{"formula": "TiC", "sg": "Fm-3m", "case": "Li migration by the interstitial mechanism", "xc": "r²SCAN", "remark": "not checked against measurements", "barrier to long-range 3D migration [eV]": 1.56, "solution energy at the highest saddle point, relative to bulk Li [eV]": 5.32}
{"formula": "NbN", "sg": "P-6m2", "case": "Os migration by the vacancy mechanism, on N's site, paired with a vacancy of N", "xc": "r²SCAN", "remark": "not checked against measurements; activation energies built on it missed their lab check", "in-plane migration barrier, (001) plane [eV]": 3.48, "upper-bound activation energy for migration in three dimensions [eV]": 4.61, "peak energy of the highest impurity–vacancy exchange step, measured from the most strongly bound impurity–vacancy pair [eV]": 2.38}
{"formula": "NV₂", "sg": "#162", "case": "interstitial Rh diffusion", "xc": "optB86b-vdW on r2SCAN geometries", "remark": "not checked against measurements", "in-plane migration barrier, (001) plane [eV]": 1.98, "barrier to long-range 3D migration [eV]": 2.90, "solution energy at the highest saddle point, relative to bulk Rh [eV]": 6.27}
{"formula": "TiSi2", "sg": "Cmcm", "case": "Ge migration by the interstitial mechanism, axes a < c < b", "xc": "optB86b-vdW on r2SCAN geometries", "remark": "not checked against measurements", "Em along [001] [eV]": 1.35, "in-plane migration barrier, (010) plane [eV]": 1.71, "barrier to long-range 3D migration [eV]": 1.78, "solution energy at the highest saddle point, relative to bulk Ge [eV]": 5.93, "relative energy of the true interstitial configuration, referenced to the most stable configuration with the atom on a host site [eV]": 1.19, "activation energy for migration as a true interstitial, with no stop on a host atom's site [eV]": 0.78}
{"formula": "RhSi", "sg": "#62", "case": "interstitial Nb diffusion, axes b < a < c", "xc": "PBEsol on r2SCAN geometries", "remark": "not checked against measurements", "Em along [010] [eV]": 1.33, "barrier to long-range 3D migration [eV]": 1.81, "solution energy at the highest saddle point, relative to bulk Nb [eV]": 5.18, "relative energy of the true interstitial configuration, referenced to the most stable configuration with the atom on a host site [eV]": 0.77, "activation energy for migration as a true interstitial, with no stop on a host atom's site [eV]": 0.57}
{"formula": "diffusion of the pair of substitutional Ti and a vacancy on Ni sites in bulk CsCl-type NiAl", "xc": "RPBE", "remark": "not checked against measurements", "diffusion barrier [eV]": 2.47}
{"formula": "Al₂Au", "sg": "#225", "case": "Zn diffusion by exchange with a vacancy, on Al's site, paired with a vacancy of Al", "xc": "optB86b-vdW on r2SCAN geometries", "remark": "not checked against measurements; activation energies built on it missed their lab check", "barrier to long-range 3D migration [eV]": 0.94, "peak energy of the highest impurity–vacancy exchange step, measured from the most strongly bound impurity–vacancy pair [eV]": 0.73}
{"formula": "WC-type NTa", "case": "diffusion of Ta-site Zr via Ta vacancies, path: the lowest for long-range travel", "xc": "GGA-PBEsol", "remark": "not checked against measurements", "activation energy for migration [eV]": 3.99}